First-principles data

A neutral Se-on-Ga antisite defect (SeGa) in ZrGaSe [P4/nmm] (24-atom simulation cell) was studied in r²SCAN+SOC, where its density of states within about 0.4 eV of the Fermi level equals 0.283 states/eV per atom.

As replacing Si (AsSi) (next to 2 Ir, 2 Ni, 2 Pt and 2 Si) in IrPtNi2Si4 [Pm] (6.25% As substitution) was studied in GGA-PBEsol, where its density of states within about 0.4 eV of the Fermi level equals 0.283 states/eV per atom.

A neutral Sb-on-Ge antisite defect (SbGe) in Sr5Ge2Sb [Fmmm] (32-atom simulation cell) was studied in GGA-PBEsol, where its density of states within about 0.4 eV of the Fermi level equals 0.384 states/eV per atom.

Within DFT-LDA, Zr replacing Nb (ZrNb) in Hf2NbC3 [P-3m1] (1/4 substitution) is found to have a density of states within about 0.4 eV of the Fermi level of 0.237 states/eV per atom.

HfNbRh6 [P4/mmm] was studied in TM, where its density of states within about 0.4 eV of the Fermi level equals 0.726 states/eV per atom.

Within HSE12s, a neutral Y-on-Ga antisite defect (YGa) in Y3CuGa2Al3 [P31m] (27-atom simulation cell) is found to have a density of states within about 0.4 eV of the Fermi level of 0.399 states/eV per atom.

Within GGA-PBEsol, CeIr2B2C [I4/mmm] is found to have a density of states within about 0.4 eV of the Fermi level of 1.152 states/eV per atom.

Within HSE, Al replacing Sn (AlSn) in In2SnBi2 [C2/m] (12.5% Al substitution) (remark: doubtful) is found to have a density of states within about 0.4 eV of the Fermi level of 0.345 states/eV per atom.

Ni replacing In (NiIn) (4-fold site) in In3S4 [Fd-3m] (16.7% Ni substitution) was studied in PBEsol+SOC, where its density of states within about 0.4 eV of the Fermi level equals 0.274 states/eV per atom, its net spin moment of the cell equals 1.009 μB, its largest spin moment on one atom equals 0.728 μB and its largest orbital moment on one atom, in size equals 0.128 μB.

Within r²SCAN, In replacing Au (InAu) in Zr2AuAg [I4/mmm] (1/8 substitution) is found to have a density of states within about 0.4 eV of the Fermi level of 0.931 states/eV per atom.

Within r²SCAN+SOC, a neutral C-site vacancy (VC) (site 3 of 7) in Zr3Ta4C7 [P1] (42-atom simulation cell) is found to have a density of states within about 0.4 eV of the Fermi level of 0.242 states/eV per atom.

Within r²SCAN+SOC, a neutral Zr-site vacancy (VZr) (site 5 of 5) in HfZr5NbN7 [R3m] (42-atom simulation cell) is found to have a density of states within about 0.4 eV of the Fermi level of 0.315 states/eV per atom.